DFT results

ordered Mg$_{0.2}$Cd$_{0.8}$Se$_{0.4}$Te$_{0.6}$ (space group #119) | PBEsol | theoretical bandgap: 0.7 eV
high quartz (silica), uniaxial strain ε = -3% along [1-100] | Tersoff (force field) | total energy per atom referenced to zero strain: 3.336 meV/atom | σ$_{uniaxial}$ (tensile > 0): -2.403 GPa